Ag₂CdGeSeTe₃ (space group Cm), vacancy on the Cd sublattice, defect formation energy minimized over growth conditions
functional: r2SCAN+rVV10 with HSE06 band edges
formation energy for EF in the middle of the band gap: 0.96 eV

AgAuO₂ (space group P2₁/c), Au self-interstitial
functional: DD-RSH-CAM
remark: further charges may be stable
trap level Et − Ev (0/+): 2.21 eV
trap depth Ec − Et (0/+): 0.08 eV

AgCu2NbSe4 (space group P-42m), Gd on Ag's site
functional: r2SCAN+rVV10 with HSE06 band edges
ZPL energy for hole capture by the 0 charge state: 1.32 eV
structural relaxation energy after a defect of charge 0 captures a hole: 0.43 eV
PL peak position for radiative hole capture by the 0 charge state: 0.89 eV
emission FWHM at 300 K for hole capture in charge state 0: 0.35 eV

HfO₂ (space group P2₁/c), diffusion of interstitial Pd, monoclinic, q = +2
functional: r²SCAN
migration barrier in the (1 0 0) plane: 3.72 eV
upper limit on E_mig for 3D diffusion: 3.95 eV

Bi₃LaTe₆ (space group P2₁/m), H in an interstitial position
functional: HSE06
trap level Et − Ev (-/+): 0.77 eV
trap depth Ec − Et (-/+): 0.36 eV

TaW₃ (100) surface (space group Fm-3m), outermost layer TaW, subsurface 2 W
functional: r²SCAN
vacuum work function: 4.0 eV

GeO₈Si₃ (space group P3₂21), vanadium dopant on a Ge site, defect formation energy minimized over growth conditions
functional: r2SCAN with HSE06 band edges
formation energy at the VBM for charge state +1: -2.71 eV
formation energy at the VBM for charge state 0: 0.66 eV
formation energy at the VBM for charge state -1: 5.77 eV

AgBaO₉P₃ (space group P2₁2₁2₁), Ba self-interstitial, defect formation energy minimized over growth conditions
functional: r2SCAN with HSE06 band edges
remark: further charges may be stable
formation energy for EF in the middle of the band gap: 4.75 eV